WSeTe [Pmmn], neutral selenium on the tellurium site, supercell of 24 atoms by r2SCAN+rVV10 → mean outward shift of the defect site's first shell of neighbours -0.048 Å, largest shift of a host atom 0.057 Å